DFT results

an O vacancy near the interface of amorphous La2O3 on amorphous SiO2 (0.5 Å into the amorphous La2O3 from interface 1, at a site bonded to 2 La + 1 Si) was studied in hybrid DFT (HSE06) (remark: one site in one model; not converged with the cell's size; this method missed its lab check), where its (+1/0) charge transition level above the a-La2O3 VBM equals 2.14 eV, its trap depth below the conduction band of amorphous La2O3, +1/0 transition equals 2.58 eV, its (+1/0) charge transition level above the a-SiO2 VBM equals 4.20 eV and its trap depth below the conduction band of amorphous SiO2, +1/0 transition equals 3.27 eV.
an O vacancy near the interface of amorphous La2O3 on amorphous HfO2 (5.2 Å into the amorphous HfO2 from interface 2, at a site bonded to 3 Hf) was studied in hybrid DFT (HSE06) (remark: one site in one model; the glass itself may hold the carrier; this method missed its lab check), where its (-1/-2) charge transition level above the a-La2O3 VBM equals 4.31 eV, its trap depth below the conduction band of amorphous La2O3, -1/-2 transition equals 0.42 eV, its (-1/-2) charge transition level above the a-HfO2 VBM equals 5.06 eV and its trap depth below the conduction band of amorphous HfO2, -1/-2 transition equals 0.50 eV.